[DFT-PBEsol] H-terminated Si(100)-(2×1) (one H per dimer atom), band of the symmetric C-H stretch of CH3 bonded to O (2 modes per cell) at the reacting site after the step Si-H* + SiPh(OMe)3 → Si-SiPh(OMe)2* + MeOH, simulation cell of 1.2 nm² (remark: the product may have lower forms): mean length of the stretching bonds = 1.108 Å
[B2GP-PLYP-D3(BJ)//ωB97X-D3(BJ)] gas-phase dissociative ionization e⁻ + Co(CO)(NO)(py) → Co(CO)(py) + NO⁺ + 2 e⁻, py: pyridine (remark: not checked against measurements; spin-contaminated; an electronic state is unsure): thermochemical threshold energy at 0 K = 10.81 eV
[harmonic transition-state theory on optB88-vdW//rev-vdW-DF2] CH3OH* → CH2OH* + H* on EtCp-precovered Ir(111) (1.9 EtCp/nm²), A = 1.61 nm² (remark: the same calculation in rev-vdW-DF2 missed its lab check on clean surfaces' barriers; any barrier to entering the layer is left out): log10 of the reaction probability per collision from the gas (300 °C, if the layer doesn't block it) = -4.2
[DFT-HSE06] antiferroelectric lead(II) zirconate, substitutional fluorine on the oxygen site (F_O), at the 4g position coordinated by 2 Zr and 1 Pb atoms, mean bond length 2.21 Å (remark: this charge state isn't settled): distance from the F atom to its nearest neighbour, Zr (charge +1) = 2.21 Å, displacement of the F atom from the lattice site (charge +1) = 0.20 Å, distance from the F atom to its nearest neighbour, Zr (charge -3) = 2.25 Å, displacement of the F atom from the lattice site (charge -3) = 1.07 Å
[r2SCAN + one-dimensional multiphonon theory with HSE06 coupling] monoclinic hafnium(IV) oxide [P2_1/c], complex of substitutional lanthanum on the hafnium site and substitutional zirconium on the hafnium site (La_Hf–Zr_Hf), M_tot = 1 μ_B at q = 0, M_tot = 0 μ_B at q = -1 (remark: the host also self-traps holes; from an extrapolated curve; such values missed their lab check badly, and real capture can be far faster): direct multiphonon capture cross-section at 300 K (hole capture at charge -1) = 1.8e-15 cm²
[ωB97X-D3(BJ)] gaseous CoCp(CO)(NCMe), name: (acetonitrile)(carbonyl)(cyclopentadienyl)cobalt (remark: a ground state's spin is unsure): zero-point energy = 3.847 eV
[PBEsol on r2SCAN geometries] Ta4N5 [I4/m], hafnium hopping between interstitial positions (remark: not checked against measurements): migration barrier (along [001]) = 5.81 eV, upper bound on the migration barrier (in all three dimensions) = 5.81 eV, solution energy at the highest saddle (against bulk Hf) = 4.81 eV
[transition-state theory on rev-vdW-DF2//r2SCAN+rVV10] SiO2(101) (α-cristobalite, 4.9 single silanols/nm²), reaction O-SiMe2(OMe)* + H2O → O-SiMe2(OH)* + MeOH (co-reactant's ligand exchange; following O-H* + SiMe2(OMe)2 → O-SiMe2(OMe)* + MeOH; the grafted Si is bonded to one O of the surface), simulation cell of area 1.63 nm² (remark: r2SCAN+rVV10 missed its lab check on barriers; a higher saddle may lie on the way): log10 of the rate constant of crossing the barrier in s⁻¹ (from the adsorbed state, 300 °C) = 1.5, log10 of the rate constant of crossing the barrier in s⁻¹ (from the adsorbed state, 400 °C) = 3.0
[PBEsol on rescaled r2SCAN geometries] hexagonal Ru [No. 194], Si-F complex (substitutional Si and off-center substitutional F on two Ru sites), supercell of 96 sites, pair distance 3.64 Å, ideal sites 4.27 Å apart, 3 shared host neighbours, F with 3 neighbouring Ru (remark: the same calculation in r2SCAN missed its lab check on indium's pairs in Cu and Ag; may include binding to the vacancy beside F; the interaction reaches far, so further shells and periodic images may matter): binding energy (positive if they attract) = -0.135 eV
[HISS] rutile germanium(IV) oxide, germanium vacancy (V_Ge), M_tot = 2 μ_B at q = -2, M_tot = 1 μ_B at q = -3 (remark: from an extrapolated curve; such barriers missed their lab check, and real ones can be far lower): classical capture barrier from the configuration-coordinate curves (hole capture at charge -3) = 0.18 eV
[rev-vdW-DF2] Al/Ru-terminated RuAl(110) with adsorbed Ru(C2H5)Cl3: net Bader charge on the adsorbate = -1.41 e, work function change on adsorption (one adsorbate per 1.01 nm²) = 0.06 eV, highest harmonic wavenumber of the adsorbate = 3001 cm-1
[DFT-HSE06] wurtzite ZnO [P63mc], Ga on Zn's site next to a vacancy of O, net spin 0 μB at charge +3 and 1 μB at charge +2, in a metastable form at charge +2 (remark: one charge is never the lowest (negative U); the pair isn't bound at some charges): transition level above valence band (+3/+2) = 1.81 eV, transition level below conduction band (+3/+2) = 0.74 eV